At the HSE06 level, a (101̄0)-oriented SrSn₂Se₃ surface (space group #164) (7.4 Å film) shows a calculated smallest direct gap of 0.903 eV. At the HSE06 level, the (100) surface of CdZn2STe2 (space group I-4m2) (6.3 Å film) shows a calculated smallest direct gap of 1.942 eV. At the HISS level, Rb₂NiAs₂ (space group #63) shows a calculated smallest direct gap of 2.131 eV. At the HSE06 level, a (001)-oriented TlI₃ surface (space group #62) (4.8 Å film) shows a calculated smallest direct gap of 2.886 eV. At the PBEsol level, a (010)-oriented Rb₂PdO₂ surface (space group #71) (12.3 Å film) shows a calculated smallest direct gap of 0.908 eV. At the HSE06+D3 level, InAlS3 (space group Cmc21) shows a calculated smallest direct gap of 3.245 eV. At the SG4 level, a (112̄0)-oriented Cd₄S₃Te surface (space group #160) (6.3 Å film) shows a calculated smallest direct gap of 1.641 eV. According to r²SCAN, a (100)-oriented Cd₂SeTe surface (space group #31) (8.9 Å film) has a calculated smallest direct gap of 1.803 eV. According to HSE06, a (110)-oriented BaAg₂SiSe₂Te₂ surface (space group #42) (7.3 Å film) has a calculated smallest direct gap of 2.492 eV. At the HISS level, a (110)-oriented GaAlNP surface (space group #26) (6.1 Å film) shows a calculated smallest direct gap of 3.813 eV. At the HISS level, Be₂SnSiP₄ (space group #82) shows a calculated smallest direct gap of 2.211 eV. According to HSE06, the (100) surface of La2GeS5 (space group Pbam) (7.7 Å film) has a calculated smallest direct gap of 1.441 eV. According to evGW0@r²SCAN, a freestanding sheet of SbSeCl (space group #156) (1 layer) has a calculated smallest direct gap of 3.251 eV. At the HSE06 level, a (100)-oriented LiMgBN₂ surface (space group #119) (11.3 Å film) shows a calculated smallest direct gap of 3.655 eV. At the HISS level, Sc2S3 (space group Fddd) shows a calculated smallest direct gap of 2.520 eV. When it is measured, the band gap is 2.8 eV. At the PBEsol level, a (100)-oriented Ba₄AsBr₅ surface (space group #71) (9.7 Å film) shows a calculated smallest direct gap of 1.129 eV.